Computed values

Calculations on the (010) surface of AuSn3Sb (P21/c) (8.9 Å film) with rev-vdW-DF2 yield a density of states within about 0.2 eV of the Fermi level of 0.429 states/eV per atom.
Calculations on the (100) surface of YMn2Ge2 (I4/mmm) (3.9 Å film) with r²SCAN yield a density of states within about 0.2 eV of the Fermi level of 0.418 states/eV per atom, a spin polarisation near the Fermi level of 9.19 % and a largest spin moment on one atom of 4.042 μB.
With r2SCAN+SOC, we obtain for the (100) surface plane of TiZr3N4 (I4/mmm) (4.5 Å film) (remark: doubtful) a density of states within about 0.2 eV of the Fermi level of 0.496 states/eV per atom.
Calculations on the (101) surface of Ta3Al2 (P4/mbm) (10.8 Å film) with r²SCAN yield a density of states within about 0.2 eV of the Fermi level of 0.466 states/eV per atom.